First-principles data

We ran SCAN+rVV10 on Cl substituting for O (5-fold site) in RbLiCrO4 (P31c) (1 in 24) and found that its net spin magnetization integrated over the cell is 1 Bohr magnetons and its maximum site-projected spin moment is 0.922 Bohr magnetons.

We ran DFT-PBEsol on a neutral Yb-on-K antisite in CsK2YbP2O8 (P-3m1) (28-atom cell) (remark: 4f levels left out; 4f moments left out) and found that its net spin magnetization integrated over the cell is 1.001 Bohr magnetons and its maximum site-projected spin moment is 0.123 Bohr magnetons.

We ran r2SCAN+D3(BJ)-ATM on the neutral barium vacancy in Ba2GaNbO6 (barium gallium niobium oxide) (P4/mmm, #123) (periodic cell with 30 atoms) and found that its net spin magnetization integrated over the cell is 2 Bohr magnetons and its maximum site-projected spin moment is 0.334 Bohr magnetons.

When the neutral fluorine vacancy (next to 1 H and 1 Mn) in K2H2MnOF5 (P2_1/m, #11) (periodic cell with 44 atoms) is calculated with DFT-r2SCAN (remark: not the ground state), the net spin magnetization integrated over the cell is 17 Bohr magnetons and the maximum site-projected spin moment is 4.144 Bohr magnetons.

When a neutral selenium antisite on the tellurium site (site 1 of 4) in Mo2VSe2Te4 (P3m1, #156) (periodic cell with 36 atoms) is calculated with r2SCAN+rVV10 (remark: doubtful: the moment doesn't fit the electron count, so bands are partly filled on this k-mesh), the net spin magnetization integrated over the cell is 4.153 Bohr magnetons and the maximum site-projected spin moment is 1.260 Bohr magnetons.

When oxygen-site carbon (6-fold site) in tetragonal strontium hafnate (1 out of 18) is calculated with DFT-PBEsol, the net spin magnetization integrated over the cell is 2 Bohr magnetons and the maximum site-projected spin moment is 1.060 Bohr magnetons.

We ran v2-sregTM on lithium-site cobalt in ilmenite lithium niobate (12.5% Co-doped) and found that its net spin magnetization integrated over the cell is 1.998 Bohr magnetons and its maximum site-projected spin moment is 1.997 Bohr magnetons.

When Lu substituting for W in 2H-WSe2 (P63/mmc) (1 in 8) is calculated with r2SCAN-L (remark: doubtful), the net spin magnetization integrated over the cell is 0.187 Bohr magnetons and the maximum site-projected spin moment is 0.036 Bohr magnetons.